Calculated properties

hybrid DFT (HSE06) run on AgSbO(SeO3)2 in Cmcm, (100) face, terminated by Se over O, from the bulk band edges finished: VBM depth below vacuum = 5.87 eV
hybrid DFT (HSE06) run on monoclinic HfO2, complex of Lu substituting for Hf and Sn substituting for Hf finished: net spin moment at charge +1 = 2 Bohr magnetons, net spin moment at charge 0 = 1 Bohr magnetons, net spin moment at charge -1 = 0 Bohr magnetons, net spin moment at charge -3 = 0 Bohr magnetons